Computed values

Compound; Space group; System; Theory; Result
Pb4SnTe5; C2/m, monoclinic; -; DFT (PBEsol); "unit-cell parameter a 15.04 Å; cell parameter along the b axis 4.534 Å; c 11.11 Å; calculated density 7.986 g cm⁻³; average nearest-neighbor distance 3.186 Å; conventional unit cell angle β 119.5 deg"
Hf2Ta3; C2/m; -; DFT-LDA; "unit-cell parameter a 13.83 Å; cell parameter along the b axis 4.629 Å; c 2.904 Å; calculated density 16.11 g cm⁻³; average nearest-neighbor distance 2.817 Å; conventional unit cell angle β 94.14 deg"
WTeS; C2/m, monoclinic; W-site In (In_W) (site 2 of 2), doped with 12.5% indium; PBE+D3(BJ); "unit-cell parameter a 27.15 Å; cell parameter along the b axis 3.369 Å; c 5.730 Å; mean dopant-site bond length (CN = 3) 2.520 Å; relative variation of the volume per atom 3.183 %"
SnGeSb4Te8; Cm, monoclinic; -; PBE+D3(BJ); "unit-cell parameter a 27.40 Å; cell parameter along the b axis 4.284 Å; c 7.427 Å; calculated density 6.501 g cm⁻³; average nearest-neighbor distance 2.983 Å; conventional unit cell angle β 95.24 deg"